Simulation summary

SrHgIn2Ge in I4mm ((110)-plane biaxial strain: -1.6%) was studied in DFT-PBEsol, where its cell length a equals 4.723 Å, its c equals 11.49 Å, its calculated density equals 7.655 g/cm3, its avg. NN distance r_NN equals 2.862 Å, its smallest first-neighbour distance of indium equals 2.824 Å and its longest In–X distance (X = first-shell neighbor) equals 2.866 Å. Ti2Co in I4/mmm was studied in DFT (r2SCAN), where its cell length a equals 3.004 Å, its c equals 9.605 Å, its calculated density equals 5.926 g/cm3, its avg. NN distance r_NN equals 2.593 Å, its smallest first-neighbour distance of cobalt equals 2.593 Å and its longest Co–X distance (X = first-shell neighbor) equals 2.593 Å.